With r2SCAN+SOC, we obtain for La2YGaN [P4/mmm] a density of states within about 0.4 eV of the Fermi level of 0.469 states/eV per atom.